DFT results

[rigid-ion Morse (force field)] monoclinic SnSi3O8 [P2] (remark: doubtful: it relaxed to a cell whose proportions differ from the given one's by over 8%): Voigt–Reuss–Hill shear modulus = 58.16 GPa, Young's modulus (Voigt–Reuss–Hill average) = 155.3 GPa, highest zone-center phonon frequency of the computed cell = 985.1 cm⁻¹, Hill-averaged Poisson ratio = 0.335, longitudinal sound velocity vl (polycrystalline) = 6.999 km s⁻¹, speed of sound (shear waves, polycrystal) = 3.483 km s⁻¹